Simulation summary

Crystal, Space group, System, Theory, Remark, Result, measured
Mg4SnSiO8, F-43m, -, vdW-DF-C09, doubtful, mh* (harmonic average over directions) 3.663 m₀, -
MoS8W3, "Imm2, orthorhombic", "-3% equibiaxial strain in (010), other strain components zero", GFN1-xTB (tight binding), doubtful, mh* (harmonic average over directions) 0.961 m₀, -
CdTe2Zn, "P-4m2, tetragonal", under biaxial strain of -2% in the (001) plane, PW91, -, mh* (harmonic average over directions) 0.152 m₀; E(ε) − E(0) 4.181 meV per atom; average in-plane stress (tensile positive) -1.037 GPa, -
brookite (titanium dioxide), -, -, LAK, -, mh* (harmonic average over directions) 1.497 m₀, "TiO2 (anatase, I41/amd): hole mass 0.8 m_e (298 K)"
In3GaS4, -, "sheet, -1% biaxial strain in its plane", DFT-PBE, -, mh* (harmonic average over directions) 2.671 m₀, -
ideal β-cristobalite germanium dioxide, "Fd-3m, cubic", external pressure of 1.5 GPa, revPBE, doubtful, mh* (harmonic average over directions) 1.789 m₀, -
LiBiO3 (lithium bismuthate), "R-3, rhombohedral", with the lattice vectors of LiNbO3, revPBE, -, mh* (harmonic average over directions) 2.348 m₀, -
double perovskite LiO6ReSr2, "Fm-3m, cubic", +3% uniaxial strain parallel to [111], DFT-PBEsol, doubtful, mh* (harmonic average over directions) 1.528 m₀, -
HfO8Ti3, "C2/m, monoclinic", under biaxial strain of +2% in the (100) plane, DFT-PBE, -, mh* (harmonic average over directions) 2.506 m₀, -
Au4FP, "P-43m, cubic", -, DFT-PBEsol, -, mh* (harmonic average over directions) 0.220 m₀, -
Pb2SeSn2Te3, "Pm, monoclinic", -, DFT (LDA), -, mh* (harmonic average over directions) 0.203 m₀, -
BaGaLaO4, "I4mm, tetragonal", -, DFT-PBE, -, mh* (harmonic average over directions) 1.614 m₀; G_Hill 52.15 GPa; Hill Young's modulus EH 135.6 GPa; single-crystal elastic constant C11 193.1 GPa; single-crystal elastic constant C12 78.06 GPa, -